Computed values

formula  system  method  remark  result
gaseous Hf(OMe)3(OSiMe3)  name: trimethoxo(trimethylsiloxo)hafnium  PBE0-D3(BJ)//ωB97X-D3(BJ)  not checked against measurements  IP_vert 8.99 eV; adiabatic IE 8.67 eV
gaseous W(CO)5(NMe3)  name: pentacarbonyl(trimethylamine)tungsten  B2GP-PLYP-D3(BJ)//ωB97X-D3(BJ)  not checked against measurements  IP_vert 7.64 eV; adiabatic IE 7.52 eV; vertical electron affinity EA_v 0.21 eV; adiabatic electron affinity Eea 0.63 eV; E(neutral) − E(anion) at the anion's equilibrium geometry 1.02 eV
gaseous ScCp2(SiH3)  name: bis(cyclopentadienyl)(silyl)scandium  PBE0-D3(BJ)//ωB97X-D3(BJ)  not checked against measurements  IP_vert 7.48 eV; AIE (cation rearranges) 6.89 eV; vertical electron affinity EA_v 0.48 eV; adiabatic electron affinity Eea 0.76 eV; E(neutral) − E(anion) at the anion's equilibrium geometry 0.75 eV
gaseous NbHEt4  name: tetraethylhydridoniobium  PBE0-D3(BJ)//ωB97X-D3(BJ)  not checked against measurements  IP_vert 8.16 eV; AIE (cation rearranges) 5.62 eV; vertical electron affinity EA_v 0.06 eV; adiabatic electron affinity Eea 0.83 eV; E(neutral) − E(anion) at the anion's equilibrium geometry 1.20 eV
gaseous TeCl(NiPr2)  name: chloro(diisopropylamido)tellurium  ωB97M-V//ωB97X-D3(BJ)  not checked against measurements  IP_vert 8.07 eV; vertical electron affinity EA_v 0.16 eV; adiabatic electron affinity Eea 1.49 eV; E(neutral) − E(anion) at the anion's equilibrium geometry 3.12 eV
gaseous BBr3(thf)  name: tribromo(tetrahydrofuran)boron  CCSD(T)//ωB97X-D3(BJ)  not checked against measurements  IP_vert 9.42 eV; adiabatic IE 8.97 eV; adiabatic electron affinity (AEA) with the anion as a loose complex of fragments 0.38 eV; anion VDE (anion is a weakly bound complex of fragments) 2.06 eV
gaseous VCl3(NHtBu)  name: (tert-butylamido)trichlorovanadium  r²SCAN-D4//ωB97X-D3(BJ)  not checked against measurements; the double hybrid and the other functionals disagree  IP_vert 8.05 eV
gaseous Se(OiPr)2  name: diisopropoxoselenium  ωB97M-V//ωB97X-D3(BJ)  not checked against measurements  IP_vert 8.37 eV; adiabatic IE 7.83 eV; adiabatic electron affinity Eea 0.80 eV
gaseous Cu(allyl)2  name: bis(allyl)copper  CCSD(T)//ωB97X-D3(BJ)  not checked against measurements  IP_vert 6.27 eV; adiabatic IE 5.65 eV; vertical electron affinity EA_v 0.77 eV; adiabatic electron affinity (AEA) for forming the rearranged anion 1.89 eV; anion vertical detachment energy (after anion rearrangement) 3.06 eV
gaseous InMe2(SiMe3)  name: dimethyl(trimethylsilyl)indium  CCSD(T)//ωB97X-D3(BJ)  not checked against measurements  IP_vert 8.14 eV; adiabatic IE 7.30 eV; adiabatic electron affinity Eea 0.52 eV; E(neutral) − E(anion) at the anion's equilibrium geometry 1.15 eV
gaseous NiO(OH)  name: hydroxooxonickel  CCSD(T)//ωB97X-D3(BJ)  not checked against measurements; this method's vertical and adiabatic electronic energies are in an impossible order, so at least one is poor  IP_vert 10.66 eV
gaseous Te(NH2)(NHtBu)  name: amido(tert-butylamido)tellurium  B2GP-PLYP-D3(BJ)//ωB97X-D3(BJ)  not checked against measurements  IP_vert 7.94 eV; adiabatic electron affinity Eea 0.27 eV; E(neutral) − E(anion) at the anion's equilibrium geometry 1.44 eV